DFT results

formula & space group & system & functional & remark & result \\
\hline
gaseous Mo(iPrCp)H⁻ & - & sextet, anion of: hydrido(isopropylcyclopentadienyl)molybdenum & ωB97X-D3(BJ) & a ground state's spin is unsure & zero-point energy EZP 4.675 eV \\
amorphous In-Ga-Zn-O (In:Ga:Zn = 4:1:1) & - & O atom (of a hydroxyl; neighbours In at 2.12 Å (which has 6 O), In at 2.12 Å (5 O), In at 2.38 Å (6 O); H at 0.978 Å; 0.98 Å from the defect) at interstitial H (charge +1; as a hydroxyl; nearest metals In at 2.3 Å, In at 2.6 Å, Zn at 2.6 Å, In at 2.6 Å and In at 2.8 Å) & LAK with a full core hole on r2SCAN geometries & such values missed their lab check; a learned potential made the glass & ΔE_onset (O K-edge XAS, relative to the same atom without the defect) 2.43 eV; O K-edge XANES centroid shift (same atom, with defect minus without) 1.13 eV \\
B- and P-doped silica glass with B:P:Si = 3:2:14 (simulated as Si28B6P4O75) & - & one CH4 molecule, energetically preferred site in one glass model, centered 2.88 Å from the nearest atom of the unperturbed network, closest approach H–O at 2.61 Å & rev-vdW-DF2 on r2SCAN+rVV10 geometries & not checked against measurements; the glass is a bond-switching model & incorporation energy E_inc (free-gas reference, negative means bound) -0.20 eV \\
amorphous In-Ga-Zn oxide (In:Ga:Zn = 5:1:3) & - & Ga atom (bonded to 4 O; 2.46 Å from the defect) at interstitial H (charge -1; as a hydroxyl; nearest metals Zn at 2.4 Å, Ga at 2.5 Å, In at 2.6 Å, In at 2.7 Å and In at 2.8 Å) & HSE06 on r2SCAN geometries & such values missed their lab check; a learned potential made the glass; metals trap two of the electrons, and in HSE06 such forms are almost never as stable as charge +1 & ⁷¹Ga quadrupolar coupling constant C_Q 22.1 MHz \\
CH2CHCHCH2O adsorbed on Ru(10-11) & - & - & rev-vdW-DF2 & - & net atoms-in-molecules (AIM) charge of the adsorbate -0.91 e; ΔΦ (after minus before adsorption) at one adsorbate per 0.93 nm² -0.88 eV; highest-frequency harmonic mode of the adsorbate 3036 cm-1 \\
SrTiO3 (perovskite, 4 f.u. cell, 1 In in place of Ti, 1 F in place of O) & - & lowest-energy configuration found, zero stress, space group P1, pseudocubic axes a ≤ b ≤ c, single-domain response at 0 K and constant strain & DFT (PBEsol) & the same calculation in r2SCAN+rVV10 missed its lab check; the cell is polar, so this may be a frozen ferroelectric's response; omits the quantum motion that keeps real SrTiO3 non-polar & mean static dielectric constant ε0 62.5; static relative permittivity along the a axis 105; total (electronic + ionic) dielectric constant along b 39.2; static εr along c 43.7 \\
a free-standing (011) film of 8 cation layers cut from polar orthorhombic (Pca21) ZrO2 & - & polar axis c, with 1 × (O replaced by N on the positive face and H⁺ added on the negative face) per 38 Å² cell & r2SCAN+rVV10 & not checked against measurements & average Bader charge per cation in cation layer 1 from the P+ surface 2.54 e; average Bader charge per cation in cation layer 2 from the P+ surface 2.62 e; average Bader charge per cation in cation layer 3 from the P+ surface 2.66 e; average Bader charge per cation in cation layer 4 from the P+ surface 2.67 e; average Bader charge per cation in cation layer 5 from the P+ surface 2.68 e; average Bader charge per cation in cation layer 6 from the P+ surface 2.68 e \\
Si(111):Cl with one Cl per top Si & - & etch step Cl2(g) → Cl (held as an anion, near the surface but with no covalent bond to it) + Cl (on its neighbour Si and the site's own Si), with the surface's Si-Si (the named bond) parted (the first reaction of Cl2 near the Si-Si back bond of (*Si)2SiCl2; once the site has reacted with 1 Cl2), periodic surface cell, 1.15 nm² in area & HSE06-D3(BJ)//r2SCAN+rVV10 & r2SCAN+rVV10 missed its lab check on barriers; an adsorbed atom starts beneath the surface; another bond may react more easily; includes the strain of a crowded layer & reaction barrier with respect to the adsorbed reactant 1.37 eV; TS energy relative to separated reactants 1.17 eV; reverse barrier 1.06 eV; Ea,overall (largest rise from any state to a later one) 1.37 eV \\
a-InGaZnO4 obtained at a quenching rate of 3 K ps⁻¹ & - & O atom (bonded to 3 In and 1 Ga at 1.97 to 2.31 Å), defect-free, melt-quenched sample 2 & r2SCAN meta-GGA & such values missed their lab check; a learned potential made the glass & ¹⁷O C_Q -2.26 MHz; quadrupole asymmetry parameter η 0.53 \\
α-quartz SiO2 & P3_221 & Ge-Al pair (GeSi–AlSi), charge -1, atom: Al with 4 O at 1.73 to 1.74 Å, part of the defect & r2SCAN ΔSCF & such values missed their lab check, which had only other elements & Al 2p core-level shift with respect to Al_Si in the -1 charge state 0.01 eV; initial-state Al 2p binding-energy shift with respect to the Al_Si defect with charge -1 0.06 eV; final-state screening term in ΔEB(Al 2p) relative to Al_Si(q = -1) -0.05 eV \\
amorphous In-Zn oxide (In:Zn = 1:3) & - & 12 O atoms (those within 4 Å of the defect) at interstitial H (charge -1; as H on metal; nearest metals Zn at 1.7 Å, In at 1.9 Å, Zn at 2.6 Å, Zn at 2.8 Å and Zn at 3.2 Å) & r2SCAN meta-GGA & not checked against measurements; a learned potential made the glass; usually not the lowest form at this charge; without the cell's charged background, about 0.2 eV higher per unit of positive charge & mean initial-state O 1s core-level shift (CLS) in binding energy vs. the same atoms without the defect -0.09 eV \\
Ta & Im-3m & Sb on Ta's site & DFT (PBEsol) & this method missed its lab check & hydrostatic strain-induced shift in formation energy at ΔV/V = -1.5% 54 meV; hydrostatic strain-induced shift in formation energy at ΔV/V = +1.5% -55 meV; change in defect formation energy at -2% biaxial strain in the (110) plane 56 meV; change in defect formation energy at +2% biaxial strain in the (110) plane -76 meV; ΔEf at -1% strain under uniaxial stress along [100] 7 meV; ΔEf at +1% strain under uniaxial stress along [100] -12 meV \\
a-Si3N4 with 4.3 NH2/nm² and 4.3 NH/nm² & - & reaction [C2H3O2]* + HfCp(OMe)3 → OMe* + [C2H3O2]Hf(C5H5)(OMe)2 (HfCp(OMe)3 = (cyclopentadienyl)trimethoxohafnium) at a full inhibitor layer of acetic acid (bound by AcOH + NH2* → C2H3O2* + NH3; 4.3 per nm²), 1.16 nm² of surface per supercell & optB88-vdW//r2SCAN+rVV10 & not checked against measurements; its edge-sharing tetrahedra may be unusually reactive; one patch of a glass that a learned potential made; the by-product is still bonded; the slab has a lower form & E_rxn (isolated reactants to intermediate, byproduct retained) 0.08 eV \\
reaction Zn(iPr-amd)(C2H5)* → Zn(C2H5)* + iPr-amd* on Cu(111) & - & iPr-amd: N,N'-diisopropylacetamidinate & r2SCAN+rVV10//rev-vdW-DF2 & this method puts whole depositions too far uphill & reaction energy for separately adsorbed reactants and products -0.15 eV \\
reaction Cu(hfac)2* → Cu(CF3C(O)CC(CF3)O)(hfac)* + H* on Al-terminated θ-CuAl2(001) precovered with 15.9 Al per nm² & - & 1.83 nm² cell, hfac: hexafluoroacetylacetonate & r2SCAN+rVV10//rev-vdW-DF2 & the same calculation in rev-vdW-DF2 missed its lab check on clean surfaces' barriers; it may split as it lands; only an estimate, as no saddle converged & ETS − EIS, with the adsorbed reactant as initial state 2.42 eV \\
electron-impact ion-pair formation from gas-phase C2F3I giving rearranged CFICF⁺ and F⁻ & - & parent molecule: trifluoroiodoethylene & PBE0-D3(BJ)//ωB97X-D3(BJ) & not checked against measurements & Eth (thermochemical, 0 K) 10.99 eV \\
adlayer of acac on Si-terminated CoSi2(111) & - & 1.49 nm² cell, acac: acetylacetonate & optB88-vdW//rev-vdW-DF2 & not checked against measurements & Ē_f per adsorbate (θ = 0.7 nm⁻², zero of energy: CH4(g), H2O(g), H2(g)) 4.03 eV; Ē_f per adsorbate (θ = 1.3 nm⁻², zero of energy: CH4(g), H2O(g), H2(g)) 4.02 eV; Ē_f per adsorbate (θ = 2.0 nm⁻², zero of energy: CH4(g), H2O(g), H2(g)) 4.04 eV; Ē_f per adsorbate (θ = 2.7 nm⁻², zero of energy: CH4(g), H2O(g), H2(g)) 3.99 eV; Ē_f per adsorbate (θ = 3.4 nm⁻², zero of energy: CH4(g), H2O(g), H2(g)) 4.22 eV \\
an isolated pair of neutral Fe and Pb atoms & - & lowest electronic state found, spin-unrestricted & scalar-relativistic r2SCAN & - & twice the total spin projection (2S_z) at 0.35 Å 2; twice the total spin projection (2S_z) at 0.4 Å 2; twice the total spin projection (2S_z) at 0.45 Å 0.00; twice the total spin projection (2S_z) at 0.5 Å 0.00; twice the total spin projection (2S_z) at 0.6 Å 0.00; twice the total spin projection (2S_z) at 0.7 Å 0.00 \\
Cu impurity in the coherent twin boundary (Σ3 [1-10](111) symmetric tilt) of FCC Rh & - & sitting substitutionally on Rh positions, solute excess counted as 1.33 solute atoms per nm² & LAK + Landauer transport & the same calculation in r2SCAN missed its lab check on pure metals' clean boundaries; may not be converged & solute-induced increase in specific grain boundary resistance 0.0598 fΩ m²; resistance-area product 0.127 fΩ m²; mean electron reflectivity 22.1 %; ballistic Landauer conductance per unit area 1.743 ×10¹⁵ S/m² \\
one fluorine atom per cell adsorbed on CsCl-type RhAl(110) & - & surface cell area 100 Å² & r2SCAN meta-GGA & not checked against measurements; a wider cell would probably scatter more & fraction of reflected electrons with conserved in-plane wavevector 0.91; fraction of electrons reflected into a different band 0.08 \\
TiN(111), with a full layer of O in the places of the next N, and H on one O in three, carrying the product of Mo(CO)6 → Mo(CO)5* + CO & - & H2 adsorbed, 0.93 nm² cell & transition-state theory on r2SCAN+rVV10 & not checked against measurements; the precursor's own reaction is doubtful & Arrhenius desorption activation energy of the intact molecule at 250 °C 0.02 eV; log10 of the pre-exponential for desorption of the adsorbed molecule without reaction, in s⁻¹, at 250 °C 13.2; log10 k_des (k_des in s⁻¹) for desorption of the intact molecule at 250 °C 13.0; log10 k_des (k_des in s⁻¹) for desorption of the intact molecule at 350 °C 13.0; log10 k_des (k_des in s⁻¹) for desorption of the intact molecule at 450 °C 13.0 \\
Mo(CH3NCH2)(N(CH3)2) adsorbed on Mo/N-terminated β-Mo2N(001) & - & - & rev-vdW-DF2 & - & shortest adsorbate-surface Mo-Mo bond length 2.42 Å; shortest N-Mo distance (adsorbate N, surface Mo) 2.17 Å; longest molybdenum-carbon bond length in the adsorbate 2.49 Å; molybdenum–nitrogen bond length in the adsorbate 2.09 Å; longest carbon-nitrogen bond length in the adsorbate 1.47 Å; molybdenum–hydrogen bond length in the adsorbate 2.06 Å \\
ordered Hf0.5Zr0.5O2 & Pc & N-Al pair (NO–AlZr), ordered alloy, lowest-energy configuration for each charge state & DD-r2SCAN & not checked against measurements & ε(+3/+1) − Ev 2.31 eV; pressure coefficient of ε(+3/+1) − EV -1 meV/GPa; pressure derivative of the (+3/+1) level depth below the conduction-band minimum 14 meV/GPa \\
Co & P63/mmc & Re on Co's site at the basal ⟨a⟩ edge dislocation, Burgers vector 1/3⟨11-20⟩, line along ⟨1-100⟩, glide plane (0001), one defect per 8.7 Å of line & RPBE & - & nearest-neighbor distance of Re in the bulk 2.53 Å; Löwdin partial charge of Re in bulk material -0.10 e; local magnetic moment of Re in the bulk host (Hirshfeld partitioning) 0.45 Bohr magnetons \\
cubic Y2O3 & Ia-3 & diffusion of Y-site Al via Y vacancies, path: the lowest for long-range travel, charge -3 & r2SCAN meta-GGA & a rival form or path lies close; not checked against measurements & migration volume (positive if pressure raises the barrier) 6.6 Å³; minimum ∂Em/∂ε_biax over orientations, (001) plane, tensile strain positive -145 meV/%; rate of change of the diffusion barrier with equibiaxial tensile strain in the (001) plane, highest value over orientations 74 meV/%; minimum strain derivative of the migration barrier over orientations, uniaxial stress along [110] (tensile strain positive) -83 meV/%; highest change in migration barrier per unit tensile strain over all orientations, uniaxial stress along [110] 140 meV/% \\
one Nb atom on free-standing 1L 1H-MoS2 with a 21.8°-misoriented 5-7 tilt boundary with Mo-Mo bonds & - & relaxed adsorption geometry & r2SCAN+rVV10 & - & QB(Nb) 1.13 e; Hirshfeld spin moment of Nb 0.00 Bohr magnetons; total magnetization 1 Bohr magnetons; minimum Nb–S distance 2.38 Å; minimum Nb–Mo distance 2.49 Å \\
*Ir(CH2CHCH2)3 + *H → *Ir(CH2CHCH2)2 + *CH3CHCH2 on Ir(211) & - & - & rev-vdW-DF2 & this method puts whole depositions too far uphill & reaction energy for separately adsorbed reactants and products -0.63 eV \\
one He atom on free-standing monolayer 1T-HfS2 with one S vacancy in the upper face & - & - & transition-state theory on rev-vdW-DF2 on r2SCAN+rVV10 geometries & not checked against measurements; rough, by a factor of ten or more; no tunnelling & log10 of the through-sheet barrier-crossing rate (s⁻¹ per pore, from the gas phase at 1 bar, 25 °C) -31.7; log10 of the through-sheet barrier-crossing rate (s⁻¹ per pore, from the gas phase at 1 bar, 400 °C) -10.3 \\
Si2N2O & Cmc21 & vacancy of O next to a vacancy of O, charge +2, atom: Si with 3 N at 1.75 to 1.77 Å, 1.4 Å from the defect & PBEsol ΔSCF on r2SCAN geometries & such values missed their lab check; the frozen core may make Si's shifts 10 to 20% too large & Si 2p core-level shift relative to the perfect crystal 0.60 eV \\
amorphous MoO3 with 4.1 OH per nm² (a model of molybdenum's native oxide) & - & reaction O-H* + Hf(NEtMe)4 → O-Hf(NEtMe)3* + HNEtMe (Hf(NEtMe)4 = tetrakis(ethylmethylamido)hafnium), 1.46 nm² cell, gas at 10 Pa & transition-state theory on HSE06-D3(BJ)//r2SCAN+rVV10 & r2SCAN+rVV10 missed its lab check on sticking probabilities; an electron probably moves on adsorption; an upper limit; no saddle was found; one patch of a glass that a learned potential made & log10 of the site-normalized net reaction rate in s⁻¹ at 150 °C, with competing channels neglected 4.1; log10 of the site-normalized net reaction rate in s⁻¹ at 250 °C, with competing channels neglected 4.1; log10 of the site-normalized net reaction rate in s⁻¹ at 350 °C, with competing channels neglected 4.0; log10 of the site-normalized net reaction rate in s⁻¹ at 450 °C, with competing channels neglected 4.0 \\
a free-standing (101) film of 8 cation layers cut from polar orthorhombic (Pca21) HfO2 & - & polar axis c, with 1 × (O added as a peroxide) on each face per 36 Å² cell & HSE06 on r2SCAN+rVV10 geometries & this method missed its lab check; it may have no barrier to the lower form; only metastable; the k-mesh can miss a band edge & ionisation potential from the bulk valence band maximum at the positively polarised face 7.60 eV; ionisation energy I from bulk Ev at the surface with negative bound charge 9.90 eV \\
OsAl & Pm-3m & one C atom captured by the Os monovacancy & r2SCAN+rVV10 on rescaled r2SCAN geometries & not checked against measurements & common logarithm of the vacancy content per matrix atom that puts half of the C in C–vacancy complexes at 100 °C -4.2; common logarithm of the vacancy content per matrix atom that puts half of the C in C–vacancy complexes at 400 °C -2.7; common logarithm of the vacancy content per matrix atom that puts half of the C in C–vacancy complexes at 800 °C -2.0 \\